DFT results

Q: What does WC give for zinc-blende GaAs (space group F-43m) (-3% biaxial strain in the (111) plane)?
A: The electron band mass is 0.04 m_e.
Experiment gives unstrained GaAs (zincblende, F-43m) an electron mass of 0.065 m_e (300 K).